TbCrB4 (space group Pbam) by r2SCAN => E_f -0.70 eV atom⁻¹